[PBEsol + Boltzmann transport with a constant mean free path] δ′-NbN, cell and coordinates from the r²SCAN meta-GGA (remark: the same calculation in r2SCAN missed its lab check; a component's sign depends on the scattering that is assumed): ordinary weak-field Hall coefficient at 295 K (negative if electron-like) (field along a) = 4.70 ×10⁻¹⁰ m³/C, ordinary weak-field Hall coefficient at 295 K (negative if electron-like) (field along c) = 2.19 ×10⁻¹⁰ m³/C, ordinary weak-field Hall coefficient at 295 K (negative if electron-like) (averaged over directions) = 3.86 ×10⁻¹⁰ m³/C